Within HSE06, Co on La's site in hexagonal La2O3 (P-3m1) (charge +1, spin 5/2, about C3v symmetry, nucleus: Co with 4 O at 1.79 to 1.84 Å, part of the defect and with the most spin) (remark: transition-metal guests' couplings missed their lab check; the orbital term is left out, and may be large) is found to have a smallest-magnitude principal value of the ⁵⁹Co hyperfine tensor of -141 MHz, an intermediate-magnitude principal value of the ⁵⁹Co hyperfine tensor of -141 MHz, a largest-magnitude principal value of the ⁵⁹Co hyperfine tensor of -149 MHz and a cobalt-59 Fermi contact coupling due to core polarisation of -161 MHz.
Within HSE06, a substitutional Co impurity at the Ti site in rutile titanium(IV) oxide (charge -2, spin 3/2, about D2h symmetry, nucleus: Co with 6 O at 2.05 to 2.08 Å, part of the defect and with the most spin) (remark: transition-metal guests' couplings missed their lab check; the orbital term is left out, and may be large) is found to have a smallest-magnitude principal value of the ⁵⁹Co hyperfine tensor of -132 MHz, an intermediate-magnitude principal value of the ⁵⁹Co hyperfine tensor of -158 MHz, a largest-magnitude principal value of the ⁵⁹Co hyperfine tensor of -218 MHz and a cobalt-59 Fermi contact coupling due to core polarisation of -234 MHz.